Simulation summary

LDA gives neutral antisite selenium on the sulfur sublattice (Se_S) in GaIn3SSe3 (P3m1) (32-atom cell, from the pure elements) (remark: doubtful: it includes the strain energy of another functional's geometry) an E_f of 0.24 eV. PBE predicts that Ir substituting for Pt (next to 3 Co and 9 Pt) in CoPt3Cu2 (P3m1) (8.33% Ir) has a DOS near EF (about ±0.4 eV) of 0.761 states/eV per atom, a spin polarization around the Fermi energy of -28.04 %, a total spin moment ms of the cell of 8.773 Bohr magnetons and a highest spin magnetic moment among all atomic sites of 1.917 Bohr magnetons.